According to DFT-r2SCAN, Sr2PtAu intermetallic (space group P21/m, #11) has an elastic constant (C11) of 81.1 GPa, an elastic constant (C12) of 41.1 GPa, an elastic constant (C13) of 31.5 GPa, an elastic constant (C22) of 79.6 GPa, an elastic constant (C23) of 40.0 GPa and an elastic constant (C33) of 71.0 GPa.